DFT results

compound & space group & system & theory & remark & result \\
\hline
trigonal RuRhCo & P3m1 & - & GGA-PBEsol & - & electronic DOS in a window of about ±0.2 eV centered on the Fermi energy 1.051 states/eV per atom; spin polarisation near the Fermi level -6.89 %; largest local magnetic moment (spin contribution) 1.753 μ_B \\
cubic V₆WSi & Pm3̄ & - & HSEsol & - & electronic DOS in a window of about ±0.2 eV centered on the Fermi energy 0.469 states/eV per atom \\
cubic NbAu₂Zn & Fm3̄m & same cell size and shape as NbRh₂Zn & LAK & - & electronic DOS in a window of about ±0.2 eV centered on the Fermi energy 0.472 states/eV per atom; mean carrier speed at the Fermi energy 4.939 10⁵ m/s \\
Ti2ZnN & P63/mmc & +1.12% shear strain between [0001] and [11-20] & r²SCAN & - & electronic DOS in a window of about ±0.2 eV centered on the Fermi energy 0.494 states/eV per atom; E_strained − E_unstrained 0.461 meV per atom; shear stress σ_s 1.014 GPa \\
tetragonal Ca₂Ag & I4/mmm & - & r²SCAN-L & - & electronic DOS in a window of about ±0.2 eV centered on the Fermi energy 0.922 states/eV per atom; mean carrier speed at the Fermi energy 4.281 10⁵ m/s \\
orthorhombic Ru₃CoAgAl₄ & Fmm2 & biaxial ε_∥ = +3.6%, (001) plane & GGA-PBEsol & doubtful: the average over energy may be far from the value at the Fermi level itself, and can even change the other way & electronic DOS in a window of about ±0.2 eV centered on the Fermi energy 0.791 states/eV per atom \\
MoPt2-type VNi₂ & - & biaxial ε_∥ = +3.6%, (001) plane & LDA & - & electronic DOS in a window of about ±0.2 eV centered on the Fermi energy 0.965 states/eV per atom; mean carrier speed at the Fermi energy 3.212 10⁵ m/s \\
Ta₂GaC MAX phase & - & biaxial ε_∥ = +1%, (0001) plane & GAM & - & electronic DOS in a window of about ±0.2 eV centered on the Fermi energy 0.352 states/eV per atom; E_strained − E_unstrained 3.204 meV per atom; average of the two in-plane principal stresses (tension taken as positive) 3.652 GPa \\